First-principles data

At the r2SCAN with HSE06 band edges level, an As antisite on the S site (As_S) in Ga4CdAs4S (R3m, rhombohedral) (in the growth that favours it most) shows a formation energy (charge 0, Fermi level at VBM) of 0.95 eV and a formation energy (charge -1, Fermi level at VBM) of 0.99 eV.